W2O3I4 (P-1), Se substituting for I (site 3 of 3), 1 in 16 by AM05 (remark: doubtful: it includes the strain energy of another functional's geometry) -> substitution energy E_sub 0.57 eV
NbMo3S2Se6 (P-6m2), Te(Se) (site 3 of 3), substitution level 1/18 by PET-MAD-S 1.6 (machine-learned potential) (remark: doubtful: it includes the strain energy of another functional's geometry) -> substitution energy E_sub 0.75 eV
Ag2HgSnS2Se2 (C2), Te(Se), substitution level 1/8 by HSE06 (remark: doubtful: it includes the strain energy of another functional's geometry) -> substitution energy E_sub 0.30 eV
ZrPtSe4 (C2/m), I(Se) (next to 3 Pt), substitution level 1/24 by OFR2 (remark: doubtful: it includes the strain energy of another functional's geometry) -> substitution energy E_sub 0.74 eV
SrSnO3 (Cmcm), Pb substituting for Sn, 1 in 6 by SevenNet-l3i5+D3(BJ) (machine-learned potential) -> substitution energy E_sub 2.53 eV
cadmium diarsenide (I4122), Au(As), substitution level 1/16 by LDA (remark: doubtful: it includes the strain energy of another functional's geometry) -> substitution energy E_sub 1.33 eV
Sn2TiO4 (P42/mbc), Pt(Sn), substitution level 1/8 by PBEsol -> substitution energy E_sub 4.36 eV
Ti2Rh4Ni2B (I4/mmm), Hf(Ti), substitution level 1/8 by vdW-DF-C09 (remark: doubtful: it includes the strain energy of another functional's geometry) -> substitution energy E_sub -0.64 eV